{"compound": "unsupported (011) nanosheet comprising 8 cationic layers of orthorhombic Pca21-ZrO2", "system": "polar axis c, with 3 × (O replaced by NH) on each face per 38 Å² cell", "method": "one-shot HSE06 on r2SCAN+rVV10 orbitals and geometries", "remark": "not checked against measurements; includes the effect of the field from its faces' net charge; the bare film is only metastable", "surface functionalization energy per O replaced by NH (from the bare film, reactant NH3, byproduct H2O, negative if downhill) [eV]": 0.940}
{"compound": "vacuum-separated Hf0.5Zr0.5O2 (010) slab containing 6 cation planes and constructed from the antipolar orthorhombic structure (space group Pbca)", "system": "indexed on a 10.0 × 5.2 × 5.1 Å cell, Hf and Zr in alternate planes, with 2 H2O taken up on each face per 51 Å² cell", "method": "r2SCAN on r2SCAN+rVV10 geometries", "remark": "the same calculation in r2SCAN+rVV10 missed its lab check; the bare film is only metastable", "adsorption energy per H2O relative to the bare film (negative if favorable) [eV]": -2.227}
{"compound": "unsupported (011) nanosheet comprising 8 cationic layers of orthorhombic Pca21-HfO2", "system": "polar axis c, with 1 × (3 O replaced by 2 N) on each face per 37 Å² cell", "method": "HSE06 on r2SCAN+rVV10 geometries", "remark": "not checked against measurements; includes the effect of the field from its faces' net charge; the bare film is only metastable", "oxygen-to-nitrogen exchange reaction energy of the bare film with NH3, evolving H2O, per 3 O replaced by 2 N (negative when favoured) [eV]": 3.612}